Computed values

PBEsol run on lanthanum aluminum lutetium oxide La2AlLuO6 (Pm, no. 6), +2% [001] uniaxial strain, lateral dimensions fixed finished: strain energy Es = 0.881 meV per atom, uniaxial stress (tension positive) = 1.232 GPa
MACE-MPA-0 (machine-learned potential) run on Nb5Si3 (I4/mcm), -2.4% biaxial strain in the (110) plane finished: strain energy Es = 26.92 meV per atom, mean in-plane stress σ∥ (positive = tensile) = -11.48 GPa
PET-MAD-S 1.6 (machine-learned potential) run on In5As3S3 (Pmm2, no. 25), (010) in-plane biaxial strain of +3.6%, no out-of-plane cell relaxation finished: strain energy Es = 19.03 meV per atom, mean in-plane stress σ∥ (positive = tensile) = 2.802 GPa
vdW-DF2 run on scandium telluride Sc2Te3 (Fddd, no. 70), under biaxial strain of +0.5% in the (100) plane finished: strain energy Es = 0.272 meV per atom, mean in-plane stress σ∥ (positive = tensile) = 0.334 GPa
HSE06 run on FeRuPt4Ni4 (P4mm), +0.75% biaxial strain in the (110) plane (remark: doubtful) finished: strain energy Es = -0.251 meV per atom, mean in-plane stress σ∥ (positive = tensile) = 1.197 GPa
r2SCAN run on ordered HfSe0.75Te1.25, free-standing 2D crystal, biaxial in-plane strain ε = +1.5% finished: strain energy Es = 4.276 meV per atom, average in-plane stress σ2D (+ tensile, − compressive) = 1.071 N/m
MACE-MPA-0 (machine-learned potential) run on yttrium gold silicide Y2Au3Si (Pmm2, no. 25), (100) in-plane biaxial strain of +1.5%, no out-of-plane cell relaxation finished: strain energy Es = 8.039 meV per atom, mean in-plane stress σ∥ (positive = tensile) = 3.880 GPa
PET-MAD-S 1.6 (machine-learned potential) run on B2PAs (I-42d, no. 122), +0.8% axial strain in the [001] direction finished: strain energy Es = 0.623 meV per atom, uniaxial stress (tension positive) = 2.022 GPa
MACE-MPA-0+D3(BJ) (machine-learned potential) run on titanium sulfide TiS3 (P21/m, no. 11), shear strain of +4.5% between the [010] and [001] directions (remark: doubtful) finished: strain energy Es = 2.960 meV per atom, stress in shear = 1.308 GPa
LDA+SOC run on lanthanum uranium oxide La6UO12 (R-3, no. 148), under biaxial strain of +1.5% in the (0001) plane finished: strain energy Es = 5.770 meV per atom, mean in-plane stress σ∥ (positive = tensile) = 3.771 GPa
PET-OMat-S (machine-learned potential) run on PdNi2 (P-3m1), +1.5% biaxial strain in the (0001) plane, other dimensions held finished: strain energy Es = 7.285 meV per atom, mean in-plane stress σ∥ (positive = tensile) = 5.949 GPa
r²SCAN+rVV10 run on Zr2Hf2SSe7 (P3m1, no. 156), under biaxial strain of +1.5% in the (0001) plane finished: strain energy Es = 4.859 meV per atom, mean in-plane stress σ∥ (positive = tensile) = 2.093 GPa